| formula | symmetry | system | functional | remark | result |
|---|---|---|---|---|---|
| Cu8Ti3 | C2/m, no. 12 | - | SevenNet-0 (machine-learned potential) | - | minimum optical phonon frequency ω_min at the Γ point (imaginary modes negative) 46.25 cm^-1 |
| TiSiGe | Amm2, no. 38 | under biaxial strain of +0.75% in the (010) plane | GGA-PBEsol | - | atomic volume 14.9 Å³ per atom |
| Cs2Li2RhO4 | Immm | +3% biaxial strain in the (001) plane | PET-OMat-S (machine-learned potential) | - | atomic volume 17.4 Å³ per atom |
| Sr2Au6In | Fm-3m, no. 225 | - | vdW-DF3-opt2 | doubtful: it includes the strain energy of another functional's geometry | formation energy per atom -0.53 eV atom⁻¹ |
| Mo3VS8 | P-6m2, no. 187 | pressure: 3 GPa | rev-vdW-DF2 | - | magnetization M 0.04 μB per atom |
| LaAlP2O6 | R-3m, no. 166 | pressure: 15 GPa | LC-ωPBE | - | calculated E_g (direct) 9.826 eV |
| MoCo3Si4 | R3, no. 146 | - | GAM | - | average DOS within approximately ±0.2 eV of the Fermi level 0.800 states/eV per atom |
| Nb2PdSe4 | C2/m, no. 12 | at the lattice parameters of Nb2PdTe4 | optB86b-vdW | doubtful: a control may not isolate what it is meant to, or may not be quite as described | average DOS within approximately ±0.2 eV of the Fermi level 0.362 states/eV per atom |
| InGa2Al3P6 | R3, no. 146 | - | GGA-PBEsol | - | formation energy per atom -0.44 eV atom⁻¹ |
| Na2CaGe | Fm-3m, no. 225 | - | r²SCAN | - | atomic volume 23.7 Å³ per atom |
| TiRuFeGe | F-43m | - | PBE0 | - | calculated E_g (direct) 2.147 eV; median photon energy of the optical transitions 4.772 eV |
| YTa7O19 | P-6c2, no. 188 | under biaxial strain of +1% in the (0001) plane | GGA-PBEsol | - | minimum optical phonon frequency ω_min at the Γ point (imaginary modes negative) 39.83 cm^-1; average high-frequency dielectric constant 5.566; isotropically averaged refractive index n(λ → ∞) 2.359; extraordinary minus ordinary refractive index 0.059 |
| Nb6AlSn | Pm-3, no. 200 | - | HSE06 | - | calculated band-gap energy 0.00 eV |
| ZrV2CrC4 | R3m, no. 160 | - | GGA-PBEsol | - | formation energy per atom -0.39 eV atom⁻¹ |
| CrPt4RhP | P4/mmm | - | AM05 | - | average DOS within approximately ±0.2 eV of the Fermi level 1.095 states/eV per atom; spin polarisation of the electronic states near the Fermi level 71.60 %; maximum spin magnetic moment on a single atom 2.568 Bohr magnetons |
| CsNaPdSi2 | P-6m2, no. 187 | - | LDA | - | atomic volume 34.0 Å³ per atom |